Simulation summary

Task: estimate the RPBE at r2SCAN's lattice result for the F_i-H_i associate in low quartz (SiO2) (charge 0, C1 symmetry, local vibrational mode: the highest of 3, mainly a stretch of O-H).
Answer: harmonic wavenumber for a supercell of 72 lattice sites with single-k-point sampling 3556 1/cm

Q: What does PBEsol give for the band of the rock of CH2 bonded to C and Si (mixed with the symmetric Si-O stretch of O bonded to C and Si; 2 modes per cell) at the reacting site after the step Si-H* + Si(nPr)(OMe)3 → Si-Si(nPr)(OMe)2* + MeOH on dimerized Si(100) slab (2×1 reconstruction, one terminal H per dimer atom) (simulation cell of 1.2 nm²) (remark: the product may have lower forms)?
A: The intensity-weighted mean harmonic frequency is 676 1/cm.

Q: What does HSE06 at r2SCAN's lattice give for B_i in baddeleyite-type HfO2 (charge +1, C1 symmetry, local vibrational mode: the highest of 2) (remark: its lab check passed, but had no case like this)?
A: The vibrational frequency in the harmonic approximation is 1089 1/cm.

Task: estimate the rev-vdW-DF2 result for the band of the N-H stretch of hydrogen-bonded NH2 bonded to two Si (the lower in wavenumber of 2 such; one mode per cell) at the reacting site before the step N-MoF5* + N2H4 → N-MoF4(NHNH2)* + HF (earlier: MoF6 binds at N-H and loses F as HF; one surface proton had also moved) on β-Si3N4(0001) covered with NH2 (6.0 nm⁻²) and NH (6.0 nm⁻²) (simulation cell of 1.5 nm²) (remark: such values missed their lab check in r2SCAN+rVV10).
Answer: vibrational frequency in the harmonic approximation 2792 1/cm